First-principles data

Ag<sub>2</sub>B in P-3m1 / PET-OMat-S (machine-learned potential) / formation energy from the elements: 0.24 eV/atom